First-principles data

Within LAK with a full core hole on r2SCAN geometries, an O atom (of a hydroxyl; neighbours Zn at 2.02 Å (which has 4 O), Ga at 2.14 Å (6 O), In at 2.28 Å (5 O); H at 0.972 Å; 0.97 Å from the defect) at interstitial H (charge +1; as a hydroxyl; nearest metals Zn at 2.4 Å, Zn at 2.5 Å, Ga at 2.6 Å, Zn at 2.7 Å and In at 2.7 Å) in amorphous phase of In-Ga-Zn-O with 1:3:2 cation stoichiometry (spectral broadening 1 eV, measured ZnO peak used as the energy calibration standard) (remark: such values missed their lab check; a learned potential made the glass) is found to have a rising-edge energy at 0.25 Mb in the O K-edge absorption spectrum of 533.12 eV, a center of gravity of the O K-edge absorption from 528 to 548 eV of 539.34 eV, a 1st peak energy in O K-XANES (of 3 peaks) of 537.0 eV, an O K-edge absorption peak energy (2nd of 3 peaks) of 540.1 eV and an oxygen K-edge NEXAFS peak position (3rd peak out of 3) of 544.0 eV.

Within r2SCAN with a full core hole, an O atom (neighbours Ga at 2.00 Å (which has 5 O), Zn at 2.03 Å (5 O), Zn at 2.08 Å (4 O), In at 2.10 Å (4 O); 2.91 Å from the defect) at an O vacancy (charge +2; the missing O was bonded to 1 In, 1 Ga and 1 Zn; nearest metals In at 2.6 Å, Zn at 2.9 Å and Zn at 3.4 Å) in a-InGaZnO$_4$ (low density, 5.24 g/cc) (spectral broadening 1 eV, measured ZnO peak used as the energy calibration standard) (remark: such values missed their lab check; a learned potential made the glass; includes a lasting rearrangement of the glass) is found to have a rising-edge energy at 0.25 Mb in the O K-edge absorption spectrum of 530.94 eV, a center of gravity of the O K-edge absorption from 528 to 548 eV of 538.38 eV, a 1st peak energy in O K-XANES (of 2 peaks) of 531.3 eV and an O K-edge absorption peak energy (2nd of 2 peaks) of 534.8 eV.